Simulation summary

r²SCAN+D4 run on C6H8P2O4 (space group P21/c) finished: formation enthalpy = -0.38 eV atom⁻¹
hybrid DFT (HSE06) run on Au1 Cu3 Mg2 (space group R-3m) (remark: doubtful: it includes the strain energy of another functional's geometry) finished: formation enthalpy = -0.24 eV atom⁻¹
MS-PBEl run on Cu2 Sn1 Te3 (space group Imm2) (remark: doubtful: it includes the strain energy of another functional's geometry) finished: formation enthalpy = -0.12 eV atom⁻¹; vs measured: Cu2 Sn1 Te3 (phase not stated): formation enthalpy = -118.7 kJ/mol (298 K, EMF)
DFT-PBEsol run on Ga3 Pt4 Y2 Zn1 (space group P-4m2) finished: formation enthalpy = -0.93 eV atom⁻¹
rev-vdW-DF2 run on C10H10I2N2Pd (space group C2/m) (remark: doubtful: it includes the strain energy of another functional's geometry) finished: formation enthalpy = -0.09 eV atom⁻¹
MACE-MPA-0 (machine-learned potential) run on Pd4NiCuSn2 (space group Pmmm) finished: formation enthalpy = -0.37 eV atom⁻¹
r²SCAN+rVV10 run on C7H6N4O (space group P-1) finished: formation enthalpy = 0.08 eV atom⁻¹
MACE-MPA-0 (machine-learned potential) run on Cu2 Ga2 S1 Te3 (space group Pc), P1 order with 42% unlike pairs finished: formation enthalpy = -0.35 eV atom⁻¹
DFT (LDA) run on WGaCl6 (space group F-43m) finished: formation enthalpy = -0.99 eV atom⁻¹
LAK run on La2Ni4InSi3 (space group P-4m2) (remark: doubtful: it includes the strain energy of another functional's geometry) finished: formation enthalpy = -0.55 eV atom⁻¹
DFT-PBEsol run on Al1 Br6 Ca1 (space group Fm-3m) finished: formation enthalpy = -1.26 eV atom⁻¹
PET-OMat-S (machine-learned potential) run on Fe2 Sc1 Ti1 (space group P4/mmm) finished: formation enthalpy = -0.24 eV atom⁻¹
MACE-MPA-0 (machine-learned potential) run on C1 O5 Pu1 Rb1 (space group P63/mmc) finished: formation enthalpy = -2.46 eV atom⁻¹
WC run on Hf2Zr2CN3 (space group P3m1) (remark: doubtful: it includes the strain energy of another functional's geometry) finished: formation enthalpy = -1.60 eV atom⁻¹
DFT (r2SCAN) run on Al1 In6 Sb7 (space group R3m) finished: formation enthalpy = -0.24 eV atom⁻¹
BLYP run on Ag2 Se4 Sn1 Sr1 (space group I-42m) (remark: doubtful: it includes the strain energy of another functional's geometry) finished: formation enthalpy = -0.67 eV atom⁻¹
DFT-PBEsol run on CaPt4In2Sn (space group R-3m) finished: formation enthalpy = -0.53 eV atom⁻¹
RPA@r²SCAN run on Ti2N2Se (space group P-3m1) finished: formation enthalpy = -1.31 eV atom⁻¹
hybrid DFT (HSE06) run on Sn1 Ta1 (space group F-43m) finished: formation enthalpy = 1.67 eV atom⁻¹
DFT-PBEsol run on C1 Si2 Sn1 (space group Ama2) finished: formation enthalpy = 0.42 eV atom⁻¹
PET-OMat-S (machine-learned potential) run on MnPt4Ni3 (space group I4/mmm) finished: formation enthalpy = -0.21 eV atom⁻¹
hybrid DFT (HSE06) run on Hf8 Pd1 Ru3 (space group P4/mmm) finished: formation enthalpy = -0.57 eV atom⁻¹
PET-OMAD-S (machine-learned potential) run on W2IrRh3Al2 (space group Cmmm) finished: formation enthalpy = -0.60 eV atom⁻¹
DFT (r2SCAN) run on Ge1 La1 O1 Zn2 (space group Cmcm) finished: formation enthalpy = -1.10 eV atom⁻¹